Simulation summary

Compound & Symmetry & System & Method & Calculated energy gap [eV] \\
\hline
KNaO$_{6}$At$_{2}$ & R3 & - & RS-DDH & 2.9 \\
Pt$_{8}$NiPd & P4/m & biaxial ε$_{∥}$ = -1.6%, (001) plane & HSEsol & 0.0 \\
Ga2Al3As3Sb2 & Imm2 & +1.5% biaxial strain in the (001) plane & DSH & 1.5 \\
MgCN$_{2}$ & R$\bar{3}$m & strained +0.75% in shear between [11$\bar{2}$0] and [1$\bar{1}$00] & AM05 & 3.5 \\
Mg$_{2}$Cd$_{2}$SeS$_{3}$ & P1 & - & GLLB-SC & 3.3 \\
BeCd$_{4}$S$_{4}$Se & R3m & - & DFT-HSE06 & 1.9 \\
TaZn$_{3}$ & Pm$\bar{3}$m & - & vdW-DF3-opt2 & 0.0 \\
Sc2AsN & P4/mmm & - & TASK & 0.0 \\